Calculated properties

Compound; Method; Energy relative to the starting structure [eV]
Si: silicon with 3 H added and 1 Si removed, in charge state +1, structure 5d60f2; PBEsol; -0.60